| crystal | space group | system | theory | remark | result | observed |
|---|---|---|---|---|---|---|
| trigonal AlGa2InSb4 | P3m1 | - | DFT-PBEsol | - | volume 30.2 Å³/atom | - |
| monoclinic Bi3SbTe6 | Cm | - | PBE+D3 | - | calculated smallest direct gap 0.146 eV | - |
| trigonal GeSi2C2Sn | P3m1 | neutral antisite Si on the Sn sublattice (site 2 of 2), 36-site supercell, all Δμ = 0 relative to the elemental phases | DFT-r2SCAN | - | defect formation energy -1.46 eV | - |
| 15R-carborundum | - | N-on-C substitution (site 1 of 5), 1 out of 20 | DFT-PBEsol | doubtful | substitution energy -0.57 eV | - |
| tetragonal Cd5S2Se2Te | I-4m2 | (100) face, 8.6 Å slab | DFT-PBEsol | - | ionization energy 5.42 eV | - |
| GaAlN2 | Cm | neutral Ga interstitial, 48-atom cell, from the pure elements | DFT-PBEsol | doubtful: it includes the strain energy of another functional's geometry | defect formation energy 8.14 eV | - |
| Y6GaC2Pb | P4/mmm | - | DFT (LDA) | - | density of states within about 0.4 eV of the Fermi level 0.298 states/eV per atom | - |
| hexagonal rhenium diboride | P6_3/mmc | - | DFT-PBE | - | lattice constant a 2.912 Å; lattice constant c 7.490 Å; density 12.55 g/cm³; mean distance to the nearest neighbour 1.961 Å; shortest distance between two atoms 1.827 Å | a = 2.9, c = 7.478 Å (hexagonal, powder), density = 12.68 g/cm³ (hexagonal, theoretical density) |